formula; symmetry; theory; magnetic moment [μ_B/atom]
cubic calcium nitride; -; DFT-r2SCAN; 0.00
Zr3FeCo8; R3m; DFT-r2SCAN; 1.06
TlV3O8; P2_1/m; DFT-r2SCAN; 0.00
In3AlSb4; P-43m; HSEsol; 0.00